Compound	Case	Method	Remark	Result
(110) surface of silicon with every outermost atom terminated by a single hydrogen atom	etch step (*Si)(*SiH)2SiH + H2(g) → (*Si)(*SiH)SiH2 + *SiH2 (H2 breaking the Si-Si chain bond), cell area 1.25 nm²	HSE06-D3(BJ)//r²SCAN+rVV10 with a CCSD(T) cluster correction	not checked against measurements	initial-state adsorption energy E_ad (negative for binding) -0.04 eV; relative energy of the product (separated reactants = 0) 0.75 eV
SiO2(101) (α-cristobalite) with 4.9 F nm⁻²	ligand transfer F* + Si(CH3)3(NMe2) → NMe2* + SiF(CH3)3, which hands NMe2 to a top Si atom (originally bonded to 3 O and 1 F), 1.63 nm² supercell	rev-vdW-DF2//r²SCAN+rVV10	not checked against measurements	binding energy of the reactant on the surface before reaction (negative if bound) -0.45 eV; reaction energy at infinite separation of both reactants and products -0.41 eV; reaction energy to the adsorbed products, referenced to the separated reactants, excluding desorption -0.75 eV; ΔE_des of the gaseous product 0.34 eV